Computed values

We ran r2SCAN+D3(BJ) on the neutral point defect V_Be in monoclinic Be2 Cl3 I1 [Cm] (vs. pure elements, 36 atoms/cell) and found that its formation energy E_f is 4.50 eV.
When the neutral point defect O_i in trigonal Hf4 Se6 Te4 Zr1 [P3m1] (vs. pure elements, 45 atoms/cell) is calculated with r2SCAN+D3(BJ)-ATM (remark: doubtful: it includes the strain energy of another functional's geometry), the formation energy E_f is -2.22 eV.
When the neutral point defect V_O (site 1 of 4) in orthorhombic O9 Re1 W2 [Cmmm] (vs. pure elements, 24 atoms/cell) is calculated with DFT (r2SCAN), the formation energy E_f is 3.75 eV.
We ran SevenNet-l3i5 (machine-learned potential) on the neutral point defect Cu_Sr in alpha-Sr2CuB2O6 (vs. pure elements, 44 atoms/cell) and found that its formation energy E_f is 6.57 eV.
When the neutral point defect Ge_Te in trigonal Ge5 Se5 Sn1 Te1 [P3m1] (vs. pure elements, 48 atoms/cell) is calculated with DFT (PBEsol) (remark: doubtful), the formation energy E_f is 1.18 eV.
We ran r2SCAN+D3(BJ) on the neutral point defect V_N (site 6 of 8) in monoclinic Al3 In1 N4 [Pm] (vs. pure elements, 32 atoms/cell) (remark: doubtful: it includes the strain energy of another functional's geometry) and found that its formation energy E_f is 5.24 eV.
When the neutral point defect Co_Ru in tetragonal Co2 Nb1 Ru4 Ta1 [P4/mmm] (vs. pure elements, 32 atoms/cell) is calculated with hybrid DFT (HSE06) (remark: doubtful: it includes the strain energy of another functional's geometry), the formation energy E_f is 0.91 eV.
When the neutral point defect Sc_Hf in tetragonal Cu2 Hf1 Sc3 [P4/mmm] (vs. pure elements, 24 atoms/cell) is calculated with DFT (PBEsol), the formation energy E_f is 0.06 eV.